cadmoselite (CdSe), substitutional palladium on the cadmium site (Pd_Cd) by DD-RSH-CAM -> shortest Pd–Se bond length, q = +1 2.49 Å, off-center displacement of Pd (charge state +1) 0.02 Å, shortest Pd–Se bond length, q = 0 2.53 Å, off-center displacement of Pd (charge state 0) 0.13 Å, shortest Pd–Se bond length, q = -1 2.53 Å, off-center displacement of Pd (charge state -1) 0.30 Å